{"compound": "YCoAlSi", "space_group": "Cmcm", "method": "DFT (PBEsol)", "theoretical band gap [eV]": 0.00}
{"compound": "wurtzite LiF", "space_group": "P6_3mc", "method": "r2SCAN meta-GGA", "bulk modulus [GPa]": 58, "lab value": "LiF (rocksalt, Fm-3m): bulk modulus 67.1 GPa (293 K)"}